1. Sr2La4Sb3O2 in I4/mmm: r2SCAN+rVV10 5d orbital population per La atom (occupied states) 1.9, occupied La 5d band center relative to the Fermi level -2.73 eV, 4f orbital population per La atom (occupied states) 0.2, occupied La 4f band center relative to the Fermi level -2.76 eV, 5s orbital population per Sb atom (occupied states) 1.6, occupied Sb 5s band center relative to the Fermi level -9.35 eV
2. InY$_{6}$P$_{2}$Se$_{3}$ in C2/m, monoclinic: r2SCAN Drude plasma energy ħΩ_p 2.98 eV, √⟨v_F²⟩ 5.29 ×10⁵ m/s, figure of merit ρ$_{0λ}$ 31.0 ×10⁻¹⁶ Ω m², min. plasma freq. 2.65 eV, ω$_{p}$,max 3.13 eV, ρλ product along the best axis 28.4 ×10⁻¹⁶ Ω m²
3. Sc2RuAu in Fm-3m: r2SCAN formation energy per atom -0.7 eV/atom
4. Pt$_{8}$Mn$_{2}$Ta in C2/m, monoclinic: r2SCAN electric field gradient V$_{zz}$ at Ta 4.54 ×10²¹ V/m², Ta-site field-gradient asymmetry parameter 0.51, absolute value of the nuclear quadrupole coupling constant of tantalum 348 MHz, maximum tantalum nuclear quadrupole resonance (NQR) frequency 72.6 MHz, electric field gradient V$_{zz}$ at Mn -1.30 ×10²¹ V/m², Mn-site field-gradient asymmetry parameter 0.75
5. GaZn$_{7}$Sr$_{2}$ in P-4m2, tetragonal: r2SCAN unscreened Drude plasma frequency ħω_p 5.58 eV, minimum unscreened ħω_p over polarizations 4.32 eV, lowest plasmon excitation energy 11.16 eV, Q$_{LSP}$ (−ε′/ε″) at 633 nm 0.79, solar absorptance α$_{s}$ (opaque) 28 %, luminous transmittance of a 10 nm thick film 27 %
6. YbSe$_{4}$Br$_{6}$ in P-1, triclinic: r2SCAN+rVV10 density of states at the Fermi energy 0.49 per eV per atom
7. scandium oxide in R-3c, rhombohedral: r2SCAN absolute value of the nuclear quadrupole coupling constant of oxygen 0.874 MHz, maximum oxygen nuclear quadrupole resonance (NQR) frequency 0.261 MHz
8. La4Pd2Sn5 in C2/m: r2SCAN electric field gradient V$_{zz}$ at Pd 4.03 ×10²¹ V/m², Pd-site field-gradient asymmetry parameter 0.55, absolute value of the nuclear quadrupole coupling constant of palladium 64.4 MHz, maximum palladium nuclear quadrupole resonance (NQR) frequency 18.3 MHz
9. Al$_{8}$Ni$_{4}$La in I4/mmm, tetragonal: r2SCAN imaginary part of the dielectric constant due to interband transitions at 0.5 eV 67, imaginary part of the dielectric constant due to interband transitions at 0.75 eV 43, imaginary part of the dielectric constant due to interband transitions at 1 eV 35, imaginary part of the dielectric constant due to interband transitions at 1.25 eV 29, imaginary part of the dielectric constant due to interband transitions at 1.5 eV 23, imaginary part of the dielectric constant due to interband transitions at 2 eV 17
10. Pd$_{3}$Rh in Pm-3m, cubic: r2SCAN saturation magnetic polarisation J$_{s}$ 0.49 T, spin polarization ratio at the Fermi level -51 %
11. V2SeS3 in Pm: r2SCAN+rVV10 Fermi-level DOS projected onto V 3d orbitals (per eV per V atom) 0.48, Fermi-level DOS projected onto Se 4p orbitals (per eV per Se atom) 0.17, Fermi-level DOS projected onto S 3p orbitals (per eV per S atom) 0.088
12. Al$_{2}$Ag$_{2}$MgSr in P-3m1, trigonal: r2SCAN K$_{0}$ 56 GPa